Simulation summary

When K2VBr4Cl2 [C2/m] is calculated with r2SCAN + SOC, the V orbital magnetic moment (spin quantization axis along [−0.06 1 −0.60]) is -0.046 Bohr magnetons and the V orbital magnetic moment (spin quantization axis along [0.14 0.49 1]) is -0.046 Bohr magnetons.